Calculated properties

Bis(2,4-dimethylpentadienyl)ruthenium adsorbed on a full inhibitor layer of (dimethylamino)trimethylsilane (bound by SiMe3(NMe2) + H* → SiC3H9* + C2H7N; 2.8 per nm²) on a-SiO2 with a surface OH coverage of 4.1 per nm² (10 Pa gas pressure, 1.45 nm² cell) was studied in transition-state theory on ωB97M-V//r2SCAN+rVV10 (remark: not checked against measurements; one patch of a glass that a learned potential made; the slab has a lower form; with estimated vibrations), where its log10 of the fractional coverage of physisorbed or chemisorbed intact molecules in equilibrium with the gas at 250 °C, not counting reactions equals -9.1.
a 4-layer stack of H-MoTe2 in AbA CaC AbA BcB stacking (site letters run upward through the stack, cations lowercase and anions uppercase) was studied in rev-vdW-DF2 (remark: not checked against measurements), where its V_2 − V_1 (mean electrostatic potential at each layer's atoms, layers numbered from the bottom) equals 62.7 mV, its V_3 − V_2 (mean electrostatic potential at each layer's atoms, layers numbered from the bottom) equals -55.4 mV and its V_4 − V_3 (mean electrostatic potential at each layer's atoms, layers numbered from the bottom) equals -65.6 mV.
cobalt replacing aluminum at a Σ5 (310)[001] symmetrical tilt boundary in CsCl-structured RuAl (solute concentration per unit boundary area: 3.55 nm⁻²) was studied in GGA-PBEsol, where its Co impurity moment equals 1.14 μ_B.
The reaction N-H* + MoO2Cl2 → N-MoO2Cl* + HCl at a full inhibitor layer of butylamine (bound by BuNH2 → C4H11N*; 1.7 per nm²) on non-crystalline Si3N4 with 4.3 surface NH2 and 4.3 surface NH per square nanometer (1.16 nm² surface unit cell) was studied in optB88-vdW//r2SCAN+rVV10 (remark: not checked against measurements; an unconfirmed saddle; its edge-sharing tetrahedra may be unusually reactive; one patch of a glass that a learned potential made; the slab has a lower form), where its apparent barrier (transition state vs. separated reactants) equals -1.34 eV and its activation barrier from the adsorbed state equals 0.51 eV.
Within ωB97M-V/SMD//B3LYP-D4, HF-induced Si–Cl bond rupture in SiCl3-Cl in aqueous media (with 3 extra explicit water molecules and 1 M etchant, via an associative route) (remark: this method missed its lab check) is found to have a G(reactant complex) − G(separated reactants) at 25 °C of 34.7 kJ mol⁻¹, a ΔG‡(TS1) relative to separated reactants (Si–F formation + 2 H transfers, 25 °C) of 58.1 kJ mol⁻¹, a Gibbs energy of the addition intermediate at 25 °C measured from the isolated reactants of -0.1 kJ mol⁻¹, a Gibbs free energy of TS2 (Si–Cl bond cleavage) relative to the separated reactants at 25 °C of 11.7 kJ mol⁻¹ and a relative free energy of the product complex (PC) at 25 °C, with the sum of the isolated reactants set to zero of -7.4 kJ mol⁻¹.
initially bare Si(100), with buckled dimers (p(2×2)), after adsorbing 8.5 Cl per nm² (1.18 nm² cell) was studied in r2SCAN+rVV10 (remark: a rebuilt layer, which a real surface needn't reach), where its average Bader charge, before surface modification, on surface Si atoms that receive 1 added Cl equals -0.08 e, its post-modification mean Bader charge of surface Si bound to 1 added Cl equals 0.74 e, its avg. Si-Si back bond length, surface before modification, intact bonds, surface Si with 1 added Cl equals 2.348 Å and its ⟨d(Si–Si)⟩ of the intact back bonds after modification for surface Si bonded to 1 of the added Cl atoms equals 2.401 Å.
wurtzite Al0.67Sc0.33N with Hf on 2.08% of the cation sites and C on 2.08% of the anion sites (stress-free, one quasi-random Al31Sc16HfCN47 cell, single domain) was studied in HSE (remark: not checked against measurements), where its C11 equals 311 GPa, its C12 equals 153 GPa, its C13 equals 134 GPa, its C33 equals 195 GPa and its C44 equals 109 GPa.
Within CCSD(T)//PBE0-D3(BJ), the gas-phase reaction Zn(tBu)2 → Zn(tBu) + tBu (remark: the same calculation in ωB97M-V missed its lab check) is found to have a BDE_298 of 255.5 kJ mol⁻¹.
the gas-phase reaction WCl4(NMe2)2 → WCl3(NMe2)2 + Cl was studied in ωB97M(2)//PBE0-D3(BJ), where its BDE_298 equals 255.7 kJ mol⁻¹.
COH* → CO* + H* on Al/Sc-terminated Al3Sc(111) was studied in optB88-vdW//rev-vdW-DF2 (remark: not checked against measurements), where its ΔE_rxn (species adsorbed separately) equals -1.01 eV.
Ga_S in free-standing monolayer 2H-MoS2 was studied in dielectric-dependent range-separated hybrid r2SCAN (remark: such values missed their lab check), where its (0/1+) defect level above the top of the valence band equals 0.97 eV, its (0/1+) defect level below the bottom of the conduction band equals 1.79 eV, its absolute (+1/0) transition level (vacuum level = 0) equals -5.69 eV, its (1-/0) defect level above the top of the valence band equals 1.95 eV, its (1-/0) defect level below the bottom of the conduction band equals 0.80 eV and its absolute (0/-1) transition level (vacuum level = 0) equals -4.71 eV.
A Ga atom (bonded to 4 O; 3.00 Å from the defect) at interstitial H (charge +1; as a hydroxyl; nearest metals In at 2.6 Å, In at 2.7 Å, In at 2.8 Å, Ga at 2.8 Å and Zn at 2.9 Å) in amorphous InGaZnO4 (cooled at 270 K/ps) was studied in r²SCAN (remark: not checked against measurements; a learned potential made the glass; includes a lasting rearrangement of the glass; without the cell's charged background, about 0.2 eV higher per unit of positive charge; with the core hole its sign may differ), where its initial-state Ga 1s core-level binding energy shift relative to the Ga average in the defect-free film equals -0.07 eV and its initial-state chemical shift of the Ga 1s XPS binding energy from the same atom's defect-free value equals -0.03 eV.
the gas-phase dissociative ionization e⁻ + InH(OH) → InH + OH⁺ + 2 e⁻ was studied in r2SCAN-D4//ωB97X-D3(BJ) (remark: not checked against measurements), where its 0 K thermochemical threshold energy equals 15.56 eV.
initially clean bixbyite In2O3(111) after adsorption of 6.8 HF/nm² (surface unit cell of 1.78 nm²) was studied in r2SCAN+rVV10 (remark: a rebuilt layer, which a real surface needn't reach; from a provisional projection), where its initial mean ICOHP of intact O–In backbonds, surface O later bonded to 2 added H equals -4.45 eV and its average O-In back-bond ICOHP after surface modification (unbroken bonds, surface O with 2 added H) equals -3.38 eV.
Within r²SCAN, O off-centre on a vacant Ir site in Ir (Fm-3m) (108-site supercell) is found to have a second-highest elastic dipole eigenvalue of 1.8 eV and a max. elastic dipole eigenvalue P_max of 1.8 eV.
Within r2SCAN ΔSCF on r2SCAN+rVV10 geometries, a C atom (bonded to H and 2 C; one of 3 alike) of intact adsorbed pyridine on amorphous Al2O3 with 7.2 OH per nm² (coverage 0.90 per nm²) (remark: not checked against measurements; one small patch, and a learned potential made the glass; the surface is metastable, as it has a lower form) is found to have a core-level C 1s binding-energy shift (relative to C bonded to H and 2 C in gaseous pyridine, 1.39 and 1.39 Å from its heavy neighbours) of 0.32 eV, an initial-state part of the C 1s shift (relative to C bonded to H and 2 C in gaseous pyridine, 1.39 and 1.39 Å from its heavy neighbours) of 1.16 eV and a final-state (screening) part of the C 1s shift (relative to C bonded to H and 2 C in gaseous pyridine, 1.39 and 1.39 Å from its heavy neighbours) of -0.84 eV.
CH3CH2CH2CH2* → CH3CH2CH2CH* + H* on Al/Ni-terminated NiAl(110) was studied in harmonic transition-state theory on r2SCAN+rVV10//rev-vdW-DF2 (remark: the same calculation in rev-vdW-DF2 missed its lab check on barriers), where its log10 k_fwd (s⁻¹) at 200 °C equals 6.8, its log10 k_fwd (s⁻¹) at 300 °C equals 8.0, its log10 k_fwd (s⁻¹) at 400 °C equals 8.7 and its log10 of the site-normalized backward rate constant in s⁻¹ at unit coverages, 300 °C equals 8.4.
Within one-shot HSE06 on r2SCAN+rVV10 orbitals and geometries, a free-standing (-101) film of 8 cation layers cut from monoclinic (P21/c) Hf0.5Zr0.5O2 (Hf and Zr in alternate planes, with 1 H2O taken up on each face per 35 Å² cell) (remark: this method missed its lab check; sensitive to the arrangement of H; the k-mesh can miss a band edge) is found to have an IP (bulk VBM, average of both sides) of 7.70 eV.
An In atom (with a share of the trapped electrons; neighbours O at 2.15, 2.17, 2.27, 2.36 and 2.53 Å; nearest metal In at 2.90 Å; 3.18 Å from the defect) at interstitial H (charge -1; as a hydroxyl; nearest metals Zn at 2.2 Å, Zn at 2.7 Å, In at 2.7 Å, Zn at 2.7 Å and Zn at 2.8 Å) in amorphous InGaZnO_x (In/Ga/Zn molar ratio 1/1/4) was studied in r²SCAN (remark: not checked against measurements; a learned potential made the glass; it may ionize in a larger cell; metals trap two of the electrons, and in HSE06 such forms are almost never as stable as charge +1; without the cell's charged background, about 0.2 eV higher per unit of positive charge; with the core hole its sign may differ), where its initial-state In 1s core-level binding energy shift relative to the In average in the defect-free film equals 0.13 eV and its initial-state chemical shift of the In 1s XPS binding energy from the same atom's defect-free value equals -0.01 eV.
Within r2SCAN-D4//ωB97X-D3(BJ), the gas-phase dissociation InCl(NMe2) → In(NMe2) + Cl (remark: not checked against measurements) is found to have a bond strength (BDE, 0 K) of 2.64 eV.
interstitial hydrogen in amorphous indium gallium zinc oxide (In:Ga:Zn = 2:1:1) (2-In environment, 5-site mean) was studied in HSE (remark: a learned potential made the glass; not checked against measurements; in r2SCAN it would probably ionise first at some sites), where its lowest single-jump barrier, M–H → M′–H, charge -1 equals 0.67 eV.
amorphous Ru37Ta37N26 with one Ta atom replaced by Mg (unweighted average over sites) was studied in r²SCAN (remark: a learned potential made the glass), where its atoms-in-molecules (AIM) charge on Mg equals 1.67 e, its VB(Mg) equals 5.2 Å3, its magnetic moment of the magnesium atom, m(Mg) equals 0.0 μ_B and its minimum interatomic distance to Mg equals 2.08 Å.
An O atom (neighbours Ga at 1.90 Å (which has 3 O), Ga at 1.90 Å (5 O), Ga at 1.91 Å (4 O); H at 2.21 Å; 1.67 Å from the defect) at an O vacancy holding one H (charge -1; as H on metal; the missing O was bonded to 3 Ga; nearest metals Ga at 1.8 Å, Ga at 1.9 Å, Ga at 2.3 Å, Zn at 3.1 Å and Zn at 3.2 Å) in amorphous oxide of Ga and Zn in the atomic ratio 1:1 was studied in r²SCAN (remark: not checked against measurements; a learned potential made the glass; metals trap two of the electrons, and in HSE06 such forms are almost never as stable as charge +1; without the cell's charged background, about 0.2 eV higher per unit of positive charge; with the core hole its sign may differ), where its initial-state O 1s core-level binding energy shift relative to the O average in the defect-free film equals -0.09 eV and its initial-state chemical shift of the O 1s XPS binding energy from the same atom's defect-free value equals -0.75 eV.
Within rev-vdW-DF2, one H atom filling a single Ir vacancy 4.4 Å beneath the Al/Ir-terminated (110) facet of IrAl (H sits at the side of the vacancy, whose formation is included) (remark: this method missed its lab check on pure metals) is found to have a substitution energy (H taken from gaseous ½ H2, Ir returned to solid Ir) of 1.89 eV.